{"formula": "LaLuW2O8", "sg": "C2, no. 5", "xc": "WC", "remark": "doubtful: it includes the strain energy of another functional's geometry", "mixing energy relative to LuWO4 and LaWO4 in the C2/c structure [meV atom⁻¹]": 16.02}